First-principles data

| compound | system | method | remark | shortest bond length O-Ti [Å] | longest bond length O-Ti [Å] | bond length O-Ti (to the adsorbate) [Å] |
|---|---|---|---|---|---|---|
| hydroxylated anatase TiO2(001) at a terminal OH coverage of 4.7 nm⁻² | surface O atom (bonded to 2 Ti, and to Ti of the adsorbate; 0.8 Å below the adsorbate-free surface's top heavy atom) beside intact adsorbed TiCl4, surface coverage 0.78 nm⁻² | r²SCAN+rVV10 | the real surface's full reconstruction is left out; a bond of the surface opens | 2.18 | 2.25 | 1.75 |